{"formula": "orthorhombic BiNbO₄ (bismuth niobate)", "sg": "Cmmm, #65", "xc": "DFT (PBEsol)", "ρ [g/cc]": 7.225, "⟨dNN⟩ [Å]": 2.035, "a-axis lattice constant [Å]": 7.177, "lattice constant b [Å]": 7.274, "lattice constant c [Å]": 3.222, "Nb-site bond length averaged over the 6 nearest neighbours [Å]": 2.011, "observed": "BiNbO4 (phase not stated): density 7.297 g/cm³ (from XRD lattice parameters)"}
{"formula": "LiF2H", "sg": "R-3m", "case": "-2% biaxial strain in the (0001) plane", "xc": "DFT (PBE)", "static dielectric constant κ": 8.8}